First-principles data

Task: estimate the LAK result for Cd substituting for Mg (6-fold site) in CaMg4Rh [Pmma] (1 in 16).
Answer: N(E) within ~0.4 eV of E_F 0.485 states/eV per atom

Q: What does optPBE-vdW give for Se substituting for Te (site 5 of 5) in HfTi4Te10 [P-3m1] (1 in 30)?
A: The N(E) within ~0.4 eV of E_F is 0.517 states/eV per atom.

Task: estimate the PBEsol result for a neutral Co-on-Mn antisite (site 2 of 2) in Ba3Mn2CoO9 [R3m] (30-atom cell) (remark: doubtful).
Answer: N(E) within ~0.4 eV of E_F 0.434 states/eV per atom, spin polarisation near the Fermi level 27.52 %, total spin moment per cell 1.75 Bohr magnetons and maximum atom-resolved spin moment 2.267 Bohr magnetons

Q: What does LDA give for SrGa2Al6 [P4/mmm]?
A: The N(E) within ~0.4 eV of E_F is 0.419 states/eV per atom.

Q: What does r2SCAN give for a neutral vacant tin site (site 1 of 6) in Sn3Si2 [Cm] (30-atom cell)?
A: The N(E) within ~0.4 eV of E_F is 0.223 states/eV per atom.

Task: estimate the WC result for Sc3Cu7Zn2 [R-3m].
Answer: N(E) within ~0.4 eV of E_F 0.688 states/eV per atom

Q: What does PBEsol give for Zr8CuNiGa2 [P422]?
A: The N(E) within ~0.4 eV of E_F is 1.214 states/eV per atom, the Γ-point frequency of the computational cell's topmost phonon branch is 243.9 cm⁻¹ and the E_mix (ref. Zr4NiGa and Zr4CuGa, both P4/mcc) is 3.801 meV/atom.

Task: estimate the r2SCAN result for a neutral Ag vacancy in AgCu2 [Fd-3m] (24-atom cell).
Answer: N(E) within ~0.4 eV of E_F 0.293 states/eV per atom